{"compound": "AgAuBa2In", "space_group": "Pmmm, no. 47", "system": "1 + 1 superlattice", "method": "PET-MAD-S 1.6 (machine-learned potential)", "incompressibility [GPa]": 34}
{"compound": "Ir5Pd5Ta2", "space_group": "P2/m, no. 10", "system": "1 + 1 superlattice", "method": "PET-OMAD-S (machine-learned potential)", "incompressibility [GPa]": 264}
{"compound": "ordered Sr0.5Ca0.5AuBi", "space_group": "P3m1, no. 156", "system": "1 + 1 superlattice", "method": "SevenNet-0 (machine-learned potential)", "incompressibility [GPa]": 39}
{"compound": "GeNiRuSiSr", "space_group": "P-4m2, no. 115", "system": "2 + 2 superlattice", "method": "SevenNet-0 (machine-learned potential)", "incompressibility [GPa]": 69}
{"compound": "AuMgPtTa", "space_group": "P4/mmm, no. 123", "system": "2 + 2 superlattice", "method": "MACE-MPA-0 (machine-learned potential)", "incompressibility [GPa]": 138}
{"compound": "ordered Cr2As0.5P0.5", "space_group": "P4/nmm, no. 129", "system": "2 + 2 superlattice", "method": "PET-OMat-S (machine-learned potential)", "remark": "not the ground state", "incompressibility [GPa]": 136}
{"compound": "B4Ir3Pu2Rh3", "space_group": "P6/mmm, no. 191", "system": "1 + 1 superlattice", "method": "PBEsol", "incompressibility [GPa]": 251}
{"compound": "Al4NiPt", "space_group": "P4/mmm, no. 123", "system": "1 + 1 superlattice", "method": "MACE-MPA-0 (machine-learned potential)", "incompressibility [GPa]": 110}
{"compound": "ordered Ru2Si0.5Ge0.5", "space_group": "P2_1/c, no. 14", "system": "2 + 2 superlattice", "method": "PBEsol", "incompressibility [GPa]": 273}
{"compound": "Fe3Hf4Ir", "space_group": "P4/mmm, no. 123", "method": "PET-OMat-S (machine-learned potential)", "incompressibility [GPa]": 170}
{"compound": "Nb2Ir3Ru3", "space_group": "P-6m2", "system": "1 + 1 superlattice", "method": "PBEsol", "incompressibility [GPa]": 320}
{"compound": "Hf2RhRu", "space_group": "P4/mmm, no. 123", "system": "1 + 1 superlattice", "method": "PET-OMat-S (machine-learned potential)", "incompressibility [GPa]": 183}